With ωB97X-D3(BJ), we obtain for gaseous RhCp(vtms)(CO)⁺ (doublet, cation of: carbonyl(cyclopentadienyl)(vinyltrimethylsilane)rhodium) a Hirshfeld spin population on the vinyltrimethylsilane ligand of 0.11 and a Hirshfeld spin population on the carbonyl ligand of 0.04.